Calculated properties

With DD-PBE0 on HSE06 geometries, we obtain for Sc_Si-O_i in 4H-carborundum (4H polytype, charge 0, spin 1/2, on the quasi-cubic site of Si, about Cs symmetry, nucleus: Si with 4 C at 1.83 to 1.88 Å, 1.83 Å from the atom with the most spin, mean of 2 alike) a spin-up minus spin-down electron count in the atom's Voronoi cell of 0.006 electrons.
Calculations on La on Zr's site next to Y on Zr's site in HfZrO4 (Pc) (polar orthorhombic phase, Hf and Zr in alternate (001) planes, charge -1, spin 1/2, about C1 symmetry, nucleus: Hf with 7 O at 2.03 to 2.26 Å, 2.06 Å from the atom with the most spin) with HSE06 (remark: this charge is never the stable one) yield a spin-up minus spin-down electron count in the atom's Voronoi cell of -0.013 electrons, a N_s↑ − N_s↓ in the atom's PAW sphere of -0.001 electrons, a local p-channel spin population (PAW-sphere projection) of -0.001 electrons and a d-orbital spin population in the atom's PAW sphere of -0.013 electrons.
With r²SCAN on HSE06 geometries, we obtain for Lu_Hf-Nb_Hf in monoclinic hafnium(IV) oxide (#14) (charge +1, spin 1/2, about C1 symmetry, nucleus: O with 3 Hf at 2.06 to 2.16 Å, 2.65 Å from the atom with the most spin) a spin-up minus spin-down electron count in the atom's Voronoi cell of 0.092 electrons.
With DD-PBE0 on HSE06 geometries, we obtain for a Hg_Si center in quartz (silicon(IV) oxide) (#154) (charge +1, spin 3/2, about C1 symmetry, nucleus: Hg with 2 O at 1.93 to 1.98 Å, part of the defect, 2.49 Å from the atom with the most spin) (remark: a lower, rearranged state exists; the ground state is unsure) a spin-up minus spin-down electron count in the atom's Voronoi cell of 0.058 electrons.
Calculations on Se on Si's site next to interstitial Cl in diamond cubic Si (Fd-3m) (charge 0, spin 1/2, about Cs symmetry, nucleus: Si with 4 Si at 2.36 to 2.37 Å, 5.84 Å from the atom with the most spin, mean of 2 alike) with HSE06 (remark: probably depends on the cell's size; sensitive to the k-mesh) yield a spin-up minus spin-down electron count in the atom's Voronoi cell of 0.005 electrons, a N_s↑ − N_s↓ in the atom's PAW sphere of 0.002 electrons and a local p-channel spin population (PAW-sphere projection) of 0.001 electrons.
With r²SCAN on HSE06 geometries, we obtain for a Pt_Zr center in baddeleyite (zirconium(IV) oxide) (charge -1, spin 1/2, about C1 symmetry, nucleus: Zr with 7 O at 1.99 to 2.32 Å, 3.97 Å from the atom with the most spin) (remark: this charge is never the stable one) a spin-up minus spin-down electron count in the atom's Voronoi cell of 0.018 electrons.
With PBEsol on HSE06 geometries, we obtain for C_Si-Ti_Si in beta-trisilicon tetranitride (charge -1, spin 1/2, about Cs symmetry, nucleus: Si with 4 N at 1.67 to 1.75 Å, 3.01 Å from the atom with the most spin, mean of 2 alike) a spin-up minus spin-down electron count in the atom's Voronoi cell of 0.007 electrons.
Calculations on Re on Si's site in zinc-blende SiGe (F-43m) (an ordered alloy, charge +1, spin 1, about Td symmetry, nucleus: Ge with 3 Si at 2.41 Å and 1 Re at 2.46 Å, 2.46 Å from the atom with the most spin, mean of 4 alike) with r²SCAN on HSE06 geometries yield a spin-up minus spin-down electron count in the atom's Voronoi cell of -0.016 electrons.
Calculations on C_O-Zn_Al in sapphire (aluminum(III) oxide) (charge 0, spin 1/2, about C1 symmetry, nucleus: Al with 6 O at 1.83 to 1.98 Å, 2.89 Å from the atom with the most spin) with DD-PBE0 on HSE06 geometries (remark: this charge is never the stable one) yield a spin-up minus spin-down electron count in the atom's Voronoi cell of 0.006 electrons.
With r²SCAN on HSE06 geometries, we obtain for an Au_Sn center in rutile tin(IV) oxide (charge 0, spin 1/2, about C2h symmetry, nucleus: Sn with 6 O at 2.05 to 2.09 Å, 3.71 Å from the atom with the most spin, mean of 4 alike) a spin-up minus spin-down electron count in the atom's Voronoi cell of 0.001 electrons.
With DD-PBE0 on HSE06 geometries, we obtain for Si_Hf-Si_Hf in hafnium(IV) silicate (#141) (charge +3, spin 3/2, about C1 symmetry, nucleus: Si with 4 O at 1.60 to 1.67 Å, part of the defect, 4.03 Å from the atom with the most spin) a spin-up minus spin-down electron count in the atom's Voronoi cell of 0.000 electrons.
Calculations on Ca on Ga's site next to Fe on Ga's site in wurtzite GaN (P63mc) (charge +1, spin 5/2, about Cs symmetry, nucleus: Fe with 4 N at 1.83 to 1.94 Å, part of the defect and with the most spin) with DD-PBE0 on HSE06 geometries (remark: the ground state is unsure) yield a spin-up minus spin-down electron count in the atom's Voronoi cell of 3.523 electrons.
With HSE06, we obtain for Sc_Al-V_Al in 2H-aluminium nitride (charge -2, spin 1/2, about C1 symmetry, nucleus: Sc with 5 N at 1.93 to 2.72 Å, part of the defect, 4.36 Å from the atom with the most spin) a spin-up minus spin-down electron count in the atom's Voronoi cell of 0.001 electrons.
Calculations on F_O-Hf_Y in cubic yttrium sesquioxide (charge -2, spin 1, on the Y site with 6 O at a mean 2.28 Å, about C1 symmetry, nucleus: Y with 6 O at 2.28 to 2.35 Å, 3.75 Å from the atom with the most spin) with HSE06 yield a spin-up minus spin-down electron count in the atom's Voronoi cell of 0.166 electrons, a N_s↑ − N_s↓ in the atom's PAW sphere of 0.010 electrons, a local p-channel spin population (PAW-sphere projection) of 0.020 electrons, a d-orbital spin population in the atom's PAW sphere of 0.087 electrons and a f component of the site's PAW-sphere spin magnetisation of 0.003 electrons.
With r²SCAN on HSE06 geometries, we obtain for N_O-Y_Ge in quartz-type germanium(IV) oxide (charge +1, spin 1/2, about C1 symmetry, nucleus: Y with 5 O at 2.05 to 2.81 Å and 1 N at 2.37 Å, part of the defect, 2.37 Å from the atom with the most spin) (remark: a lower, rearranged state exists) a spin-up minus spin-down electron count in the atom's Voronoi cell of 0.004 electrons.
Calculations on a P_Ga center in zinc-blende gallium monophosphide (charge -1, spin 1/2, about C3v symmetry, nucleus: Ga with 4 P at 2.35 to 2.37 Å, 3.99 Å from the atom with the most spin, mean of 6 alike) with PBEsol on HSE06 geometries yield a spin-up minus spin-down electron count in the atom's Voronoi cell of 0.008 electrons.
With DD-PBE0 on HSE06 geometries, we obtain for a P_In center in cubic indium monophosphide (#216) (charge +1, spin 1/2, about C3v symmetry, nucleus: In with 4 P at 2.54 to 2.61 Å, 6.44 Å from the atom with the most spin, mean of 3 alike) (remark: its structure isn't quite that of the measured centre) a spin-up minus spin-down electron count in the atom's Voronoi cell of 0.015 electrons.
With HSE06, we obtain for Si_La-V_O in hexagonal lanthanum sesquioxide (charge 0, spin 1/2, on the O site with 4 La at a mean 2.39 Å, about Cs symmetry, nucleus: La with 7 O at 2.33 to 2.77 Å, 3.85 Å from the atom with the most spin, mean of 2 alike) (remark: this charge is never the stable one) a spin-up minus spin-down electron count in the atom's Voronoi cell of 0.004 electrons, a d-orbital spin population in the atom's PAW sphere of 0.002 electrons and a f component of the site's PAW-sphere spin magnetisation of 0.001 electrons.